Simulation summary

In-Ga-Zn oxide (amorphous, 3:1:1 metal atomic ratio), In atom (bonded to 6 O; 3.16 Å from the defect) at an O vacancy holding two H (charge 0; as two H on metals; the missing O was bonded to 3 In; nearest metals In at 2.0 Å, In at 2.2 Å, In at 2.5 Å, Zn at 2.6 Å and In at 3.6 Å) / r²SCAN (remark: not checked against measurements; a learned potential made the glass; with the core hole its sign may differ) / In 1s XPS binding energy shift (initial-state approximation) referenced to the mean of all In sites in the defect-free film: -0.20 eV / In 1s binding energy shift in the initial-state approximation, relative to the same atom without the defect: 0.08 eV
monoclinic hafnium oxide, S$_{\mathrm{O}}$ center, oxygen site having 3 hafnium neighbours, mean distance 2.08 Å, excess of spin-up over spin-down worth 0 μB at charge +8 and 1 μB at charge +7 / r²SCAN (remark: it has rearranged away from the named sites; the same atoms are lower as another defect; one charge is never the lowest (negative U); an unsure charge correction; such energies were too low in their lab check) / vertical emission energy for radiative electron capture at charge state +8: 1.48 eV
Sn-substituted Pca2₁ Hf$_{0.5}$Zr$_{0.5}$O$_{2}$, 12.5% of cation sites, 0 GPa, one Hf$_{14}$Zr$_{14}$Sn$_{4}$O$_{64}$ quasirandom supercell, lowest of the unconstrained ferroelectric switching paths found, 32 formula units / r²SCAN (remark: not checked against measurements; the saddle is unconfirmed) / ferroelectric switching barrier: 23.3 meV per formula unit
wurtzite aluminum nitride, Mn$_{\mathrm{Al}}$ center / r²SCAN / number of unpaired spins in charge state +2: 2 / number of unpaired spins in charge state +1: 3 / number of unpaired spins in charge state 0: 4 / number of unpaired spins in charge state -1: 5 / local magnetic moment on the Mn atom in charge state +2, within its PAW sphere: 1.97 μ_B / local magnetic moment on the Mn atom in charge state +1, within its PAW sphere: 2.81 μ_B
an extra Cu atom in amorphous SiOₓ with x = 1.5, charge +1, Fermi level at mid-gap, mean over cells' lowest sites / r2SCAN+rVV10 on r2SCAN geometries (remark: not checked against measurements; the glass is a bond-switching model; the glass settled further in some cells) / solution energy with bulk copper as the reference state: 2.37 eV / solution energy with a gas-phase Cu atom as reference: -1.76 eV
lead-doped HfO$_{2}$ in the polar Pca2_1 phase, Pb on 6.25% of cation sites with compensating V_O on 3.12% of O sites, unstressed, disorder represented by a single Hf$_{30}$Pb$_{2}$O$_{62}$ quasirandom cell / HSE06 on r2SCAN+rVV10 geometries (remark: not checked against measurements) / theoretical band gap (counting any defect levels): 4.05 eV
RuO$_{4}$ on the Ru(0001) surface covered by one monolayer of H occupying fcc threefold hollows, undissociated, 0.99 molecules/nm² / vdW-DF2 (remark: not checked against measurements; at best metastable, as a reacted form is lower in r2SCAN+rVV10) / adsorbate binding energy E$_{b}$ (more negative = stronger binding): -0.57 eV
amorphous InGaZnO4 (cooled at 3 K/ps), In atom (bonded to 5 O; to 6 O without the defect; 1.89 Å from the defect) at an O vacancy (charge 0; the missing O was bonded to 2 In and 1 Zn; nearest metals Zn at 1.6 Å, In at 1.9 Å, In at 1.9 Å, Ga at 3.3 Å and Zn at 3.6 Å) / r²SCAN (remark: not checked against measurements; a learned potential made the glass; with the core hole its sign may differ) / In 1s XPS binding energy shift (initial-state approximation) referenced to the mean of all In sites in the defect-free film: 0.40 eV / In 1s binding energy shift in the initial-state approximation, relative to the same atom without the defect: 0.59 eV